{"compound": "AuSiAs", "space_group": "R3m", "method": "r2SCAN+rVV10", "formation energy [eV/atom]": -0.06}
{"compound": "PaMo3O10", "space_group": "P6mm", "method": "r2SCAN+U", "formation energy [eV/atom]": -2.47}
{"compound": "LiCoMn2S4", "space_group": "#121", "method": "r2SCAN", "formation energy [eV/atom]": -0.96}
{"compound": "RBBF", "space_group": "#155", "method": "r2SCAN", "formation energy [eV/atom]": -3.04}